DFT results

AlMn$_{3}$(110) in Fm$\bar{3}$m, cubic, 8.1 Å thick
functional: DFT-PBE
remark: not the ground state; doubtful
⟨d$_{NN}$⟩: 2.420 angstrom
slab thickness d between the centres of the outermost atoms: 6.442 angstrom
smallest interatomic separation: 2.340 angstrom

SnMoS$_{4}$ in P$\bar{6}$m2, hexagonal, bismuth substitutional on tin, 1 of 4 replaced
functional: r2SCAN+D3(BJ)
substitution energy: 1.59 eV